r2SCAN meta-GGA predicts that SrMgTiPt2 (I-4m2) has an unscreened Drude plasma energy of 2.75 eV, a smallest eigenvalue of the unscreened plasma frequency tensor of 2.40 eV, a lowest plasmon energy of 10.02 eV, a percentage of solar radiation absorbed by an opaque slab of 49 %, a visible light transmittance of a 10 nm film of 32 % and a width of the energy range where the principal components of Re ε differ in sign of 0.00 eV.